DFT results

Formula, System, Method, Remark, Change in the interfacial barrier E_C − E_F on ferroelectric switching (P away from minus toward the electrode) [eV]
short-circuited TiN(111)/Hf0.5Zr0.5O2(001)/TiN(111) capacitor with a polar Pca2_1 film and Ti-terminated electrodes, "8 cation planes thick, ordered alloy, rock-salt TiN strained to fit the film, abrupt single-domain model, polarization counted from cubic fluorite, with Ru in place of the metal of the electrode's first plane at its top interface, at the bottom electrode", PBEsol on r2SCAN+rVV10 geometries, the same calculation in r2SCAN+rVV10 missed its lab check; includes any change in the interface's bonding, 0.66